Calculated properties

Formula & Space group & System & Functional & Remark & Result \\
\hline
two-atom system of uncharged N and Cr in free space & - & lowest unrestricted SCF solution located & scalar-relativistic r2SCAN & - & difference between the numbers of majority- and minority-spin electrons at 1.4 Å 3 \\
aqueous ligand substitution [Hf(OH)$_4$(H$_2$O)$_2$] + H$_4$SiO$_4$ → [Hf(H$_3$SiO$_4$)(OH)$_3$(H$_2$O)$_2$] + H$_2$O & - & ligand, in any protonation state: silicate & LC-ωPBE-D3(BJ)/SMD//B3LYP-D4 with no outer waters & not checked against measurements, and ωB97M-V/SMD's mean absolute error on binding constants is 8.1 log units & log10(K$_{eq}$) at T = 25 °C 4.4 \\
clean Mo(110) & - & reaction NH3 → NH2* + H* (dissociative adsorption), 1.12 nm² slab cell & rev-vdW-DF2//r2SCAN+rVV10 & r2SCAN+rVV10 missed its lab check on barriers & ΔE‡ (from the adsorbed state) 0.76 eV; transition-state energy relative to the separated reactants -0.36 eV; reverse activation barrier E$_a$(rev) 1.50 eV \\
fragmentation of gaseous Sn(SiH$_3$)$_4$ into Sn(SiH$_3$)$_3$ and SiH$_3$⁻ upon electron capture & - & - & PBE0-D3(BJ)//ωB97X-D3(BJ) & not checked against measurements & thermochemical reaction threshold ΔE(0 K) 1.37 eV \\
a-InGaZnO (In:Ga:Zn = 2:1:3) & - & O atom (bonded to 1 In and 3 Zn; 2.74 Å from the defect) at an O vacancy holding two H (charge 0; as two H on metals; the missing O was bonded to 1 In and 2 Zn; nearest metals Zn at 2.2 Å, In at 2.2 Å, Zn at 2.4 Å, In at 2.9 Å and Zn at 3.2 Å) & DFT (r2SCAN) & such values missed their lab check; a learned potential made the glass & ¹⁷O quadrupole coupling constant (C_Q) -1.25 MHz; EFG asymmetry parameter η 0.62 \\
gas-phase ion-pair formation e⁻ + Ni(OH)(Me-amd) → Ni(OH)⁺ + Me-amd⁻ + e⁻ & - & Me-amd: N,N'-dimethylacetamidinato & ωB97M-V//ωB97X-D3(BJ) & not checked against measurements & thermochemical reaction threshold ΔE(0 K) 10.30 eV \\
gas-phase reaction Mo(cyclo[CH2CHCHCHCHCHCH])(CO)2 + C6H5OH → MoH(cyclo[CH2CHCHCHCHCHCH])(OC6H5)(CO)2 & - & second reactant: a molecular model of a phenolic hydroxyl; surface modeled: an oxidised carbon mask, or a resist & transition-state theory with Eckart tunneling on ωB97M-V//ωB97X-D3(BJ) & not checked against measurements & log10 of the high-pressure-limit rate constant (cm³ molecule⁻¹ s⁻¹) at 100 °C -16.7; log10 of the high-pressure-limit rate constant (cm³ molecule⁻¹ s⁻¹) at 200 °C -16.6; log10 of the high-pressure-limit rate constant (cm³ molecule⁻¹ s⁻¹) at 300 °C -16.5; log10 of the high-pressure-limit rate constant (cm³ molecule⁻¹ s⁻¹) at 400 °C -16.4 \\
one Br atom + free-standing SV graphene (one C vacancy) & - & - & HSE06-D3(BJ) on r2SCAN+rVV10 geometries & r2SCAN+rVV10 missed the one such barrier measured; partly strain, at r2SCAN+rVV10's lattice constant & transition-state energy for permeation relative to the free atom 2.93 eV; energy relative to ½ Br2 (at the transition state for passing through) 4.08 eV \\
gaseous VOBr & - & name: bromooxovanadium & r2SCAN-D4//ωB97X-D3(BJ) & not checked against measurements & VIE 8.86 eV; AIE 8.31 eV; vertical EA 1.85 eV; adiabatic electron affinity (AEA) 2.01 eV; VDE (anion) 2.06 eV \\
CoSi$_2$ (cobalt disilicide) & Fm$\bar{3}$m, No. 225 & fluorite-type structure, in uniaxial strain normal to (100), lateral lattice held & DFT (PBEsol) & - & true stress σ at a tensile strain of 1.2% 3.01 GPa; true stress σ at a tensile strain of 3% 7.05 GPa; true stress σ at a tensile strain of 6% 12.7 GPa; true stress σ at a tensile strain of 9% 17.5 GPa; true stress σ at a tensile strain of 12% 21.3 GPa; true stress σ at a tensile strain of 15% 24.4 GPa \\
an isolated pair of neutral Zr and Pb atoms & - & lowest electronic state found, head-on collision, by centre-of-mass energy & scalar-relativistic PBE0 & not checked against measurements & distance of closest approach at 300 eV 0.991 Å; distance of closest approach at 1000 eV 0.740 Å; distance of closest approach at 3000 eV 0.538 Å \\
rock-salt TiN & Fm-3m & Pd on Ti's site & DFT (PBEsol) & not checked against measurements & ΔE$_f$ at a hydrostatic volume change ΔV/V$_0$ = -1.5% 139 meV; ΔE$_f$ at a hydrostatic volume change ΔV/V$_0$ = +1.5% -137 meV; change in defect formation energy at -2% biaxial strain in the (001) plane, most favorable orientation 191 meV; change in defect formation energy at +2% biaxial strain in the (001) plane, most favorable orientation -354 meV; change in defect formation energy at -1% strain under uniaxial stress along [100], most favorable orientation 43 meV; change in defect formation energy at +1% strain under uniaxial stress along [100], most favorable orientation -95 meV \\
Sn-doped Pbcn Hf$_{0.5}$Zr$_{0.5}$O$_2$ (37.5 cat.% Sn) & - & unstressed, disorder represented by a single Sn$_{12}$Hf$_{10}$Zr$_{10}$O$_{64}$ quasirandom cell & r2SCAN+rVV10 & not checked against measurements; the monoclinic phase is strongly distorted & energy relative to the m-phase -4.3 meV per formula unit \\
the gas-phase dissociation Rh(NH2)(chd)⁺ → Rh(NH2) + chd⁺ & - & chd: 1,3-cyclohexadiene & ωB97M-V//ωB97X-D3(BJ) & not checked against measurements & ΔE of dissociation at 0 K 3.55 eV \\
o-HfO$_2$ (Pca21) with 12.5 cation % Y filled layer by layer into adjacent cation planes stacked along [001] and compensating vacancies at 3.12% of the O positions & - & Hf$_{28}$Y$_4$O$_{62}$ supercell, cell shape and volume relaxed to zero stress & DFT (r2SCAN) & a more distorted form of the stress-free polar phase is lower & mean strain-clamped static permittivity, electronic plus ionic 21.9; static relative permittivity ε$_r$ along the long axis a at constant strain 19.2; static dielectric constant along b at fixed strain 22.7; κ along the polar axis c (static, fixed strain) 23.6 \\
CaIn2 & P63/mmc & r2SCAN structure & r2SCAN + Boltzmann transport with a constant relaxation time & this method missed its lab check on Hall coefficients for a constant mean free path; the mean Hall coefficient's sign depends on the scattering that is assumed; so anisotropic that a polycrystal's value can lie far from the mean & ordinary R$_H$ at 295 K (H ∥ a, low-field limit, negative if electron-like) 52.8 ×10⁻¹⁰ m³/C; ordinary weak-field Hall coefficient at 295 K with the field along the c axis (negative for electron-like carriers) 20.0 ×10⁻¹⁰ m³/C; direction-averaged initial slope dρ_H/dB of the ordinary Hall resistivity at 295 K (negative if electron-like) 41.8 ×10⁻¹⁰ m³/C \\